First-principles data

According to GGA-PBEsol, a thin (001)-oriented layer of In (thickness ≈ 12 Å, Au substituted for the outermost In) (remark: doubtful) has an electronic density of states near the Fermi level (within about 0.2 eV) of 0.531 states/eV per atom.
According to GGA-PBEsol, a (101) slab of tetragonal Cu2Ca3O4Cl2 (space group I4/mmm) (film 11.5 angstroms in thickness) (remark: doubtful) has an electronic density of states near the Fermi level (within about 0.2 eV) of 0.226 states/eV per atom.
At the rev-vdW-DF2 level, a 2D slab of tetragonal ruthenium palladium aluminum iodide (RuPd4AlI2) (space group I4/mmm) (thickness 1 layer) shows an electronic density of states near the Fermi level (within about 0.2 eV) of 0.784 states/eV per atom.
At the GGA-PBE level, a (11-20) slab of hexagonal ordered Hf0.5Zr0.5N (space group P-6m2) (film 9.4 angstroms in thickness) shows an electronic density of states near the Fermi level (within about 0.2 eV) of 0.510 states/eV per atom.